PET-OMAD-S (machine-learned potential) predicts that cubic diamond (carbon) (+3.38% shear, axes [001] and [110]) (remark: without LO-TO splitting) has a top optical phonon of 1346 cm-1. Measurements on unstrained C (diamond, Fd-3m) find a highest zone-centre phonon of 1331 cm⁻¹ (Raman). LDA gives HgPtF6 [#148] (remark: without LO-TO splitting) a top optical phonon of 596 cm-1. LDA gives In2AgAsS2 [#119] (at 2 gigapascals) (remark: without LO-TO splitting) a top optical phonon of 311 cm-1. HSE06 predicts that Au2ZrP2 [P-3m1] (remark: without LO-TO splitting) has a top optical phonon of 300 cm-1. PBEsol predicts that ordered RbNa0.5Li0.5S [#115] (remark: without LO-TO splitting) has a top optical phonon of 306 cm-1. r2SCAN+D3(BJ) gives ScSb2Se2S2Br [#12] (-2% strain applied along the [010] axis) (remark: without LO-TO splitting) a top optical phonon of 304 cm-1. PBEsol predicts that ordered In0.75Al0.25P [#160] (remark: without LO-TO splitting) has a top optical phonon of 429 cm-1. HSE06 gives ZnNaP [#194] (remark: without LO-TO splitting) a top optical phonon of 341 cm-1. PBEsol gives Lu2Ba3S6 [#139] (remark: without LO-TO splitting) a top optical phonon of 360 cm-1. PET-OMat-S (machine-learned potential) predicts that CdAs2 (cadmium diarsenide) [#98] (-2.25% strain along [110], no Poisson relaxation) (remark: without LO-TO splitting) has a top optical phonon of 245 cm-1. MACE-MPA-0+D3(BJ) (machine-learned potential) gives ordered In0.8Al0.2As [#119] (remark: without LO-TO splitting) a top optical phonon of 332 cm-1. PBEsol gives LuSc2LaO6 [#156] (remark: without LO-TO splitting) a top optical phonon of 645 cm-1. r²SCAN predicts that NiPtTi2Ge2 [#160] (-1% strain applied along the [0001] axis) (remark: without LO-TO splitting) has a top optical phonon of 302 cm-1. PBEsol gives Zn3Be2S4Se [#119] (remark: without LO-TO splitting) a top optical phonon of 590 cm-1. r²SCAN gives BaSnF6 (barium hexafluorostannate) [#225] (ε_biax = +1.6% in the (001) plane, all other strains zero) (remark: without LO-TO splitting) a top optical phonon of 585 cm-1. PET-OMAD-S (machine-learned potential) gives Pd7V [#139] (+1% strain applied along the [110] axis) (remark: without LO-TO splitting) a top optical phonon of 238 cm-1.